compound	space group	method	remark	result	experiment
K4Ba4As3P	P-43m	DFT (PBEsol)	-	optical birefringence (extraordinary minus ordinary) 0.000	-
SrCa₂PbTe₂Se₂	P2/m, #10	r2SCAN meta-GGA	-	mean atomic volume 32 A^3/atom	-
beryllium oxide (BeO)	Pm3̄n, #223	PET-OMAD-S (machine-learned potential)	without LO-TO splitting	maximum zone-center phonon frequency (no LO-TO splitting) 1013 cm^-1	BeO (bromellite, P63mc): highest zone-centre phonon 1097 cm⁻¹ (Raman)
ZrGa₂Al₃	P4̄m2, #115	HSE06 hybrid DFT	-	E_form -0.3 eV atom⁻¹	-